Calculated properties

Formula	Space group	Case	Method	Remark	Transverse Lorentz-force magnetoresistance Δρ/ρ (mean over three axes, B × MFP = 100 T nm) [%]	Transverse Lorentz-force magnetoresistance Δρ/ρ (mean over three axes, B × MFP = 1000 T nm) [%]	Orbital magnetoresistance with field parallel to current (average of three axes, B times mean free path = 100 T nm) [%]	Orbital magnetoresistance with field parallel to current (average of three axes, B times mean free path = 1000 T nm) [%]
monoclinic Nb6C5	C2/m, no. 12	r2SCAN structure, axes c < a < b	HSE06 + Boltzmann transport with a constant mean free path	not checked against measurements	2.2	69	0.96	20
NiWP2	P63/mmc, no. 194	r2SCAN structure	r2SCAN + spin-orbit coupling + Boltzmann transport with a constant mean free path	not checked against measurements	1.2	58	0.52	14
Ga4La3Cl	I4/mcm, no. 140	r2SCAN structure	LAK + Boltzmann transport with a constant mean free path	not checked against measurements	3.3	91	0.66	10
CaCuBi	P63/mmc	r2SCAN structure	r2SCAN + Boltzmann transport with a constant mean free path	not checked against measurements; without dispersion, so weakly bound layers or chains may lie too far apart; its Fermi surface is small, so slight doping could change this greatly; it has a gap, or nearly one, in some functional, so may be no metal	6.9	300	0.88	9.9